formula  space group  case  functional  remark  result
GaIn₃B₂Sb₆  P3m1, #156  -  LDA  doubtful: it includes the strain energy of another functional's geometry  ΔH_f 0.28 eV/atom
WTiZrSnS8  P-1  -  HSE06  -  volume 22.1 Å3/atom
Mn2N  P63/mmc  at 2 GPa  PBEsol  without LO-TO splitting  highest-frequency Γ mode without LO–TO splitting 614 cm⁻¹
HfIn2  P4/mmm  -  HSE06  -  density of states within about 0.4 eV of the Fermi energy 0.541 states/eV per atom